First-principles data

| Formula | Symmetry | Case | Method | Remark | Isotropic ⁸⁹Y hyperfine coupling a [MHz] | Axial ⁸⁹Y hyperfine coupling b (A∥ = a + 2b) [MHz] |
|---|---|---|---|---|---|---|
| cubic Y2O3 | Ia-3 | Ge on Y's site next to Hf on Y's site, charge -1, spin 1/2, on the Y site with 6 O at a mean 2.28 Å and the Y site with 6 O at a mean 2.28 Å, about C1 symmetry, nucleus: Y with 6 O at 2.20 to 2.35 Å, 3.42 Å from the atom with the most spin | HSE06 | the isotropic part lacks core polarization | -9.29 | -1.63 |
| HZO | #7 | Y-Y pair (YZr–YZr), polar orthorhombic phase, Hf and Zr in alternate (001) planes, charge -1, spin 1/2, about C1 symmetry, nucleus: Y with 8 O at 2.15 to 3.05 Å, part of the defect, 2.4 Å from the atom with the most spin | r²SCAN on HSE06 geometries | this charge is never the stable one; the isotropic part lacks core polarization | 1.12 | -0.61 |
| monoclinic hafnium oxide | #14 | Y-Ta pair (YHf–TaHf), charge -1, spin 1/2, about C1 symmetry, nucleus: Y with 7 O at 2.17 to 2.36 Å, part of the defect, 3.31 Å from the atom with the most spin | DD-PBE0 on HSE06 geometries | hardly checked against measurements for such a metal; the isotropic part lacks core polarization | -1.23 | -0.15 |
| HfSiO4 | I41/amd | Al on Si's site next to Y on Hf's site, charge -1, spin 1/2, about Cs symmetry, nucleus: Y with 8 O at 2.17 to 2.40 Å, part of the defect, 2.28 Å from the atom with the most spin | PBEsol on HSE06 geometries | the isotropic part lacks core polarization | 3.33 | 0.10 |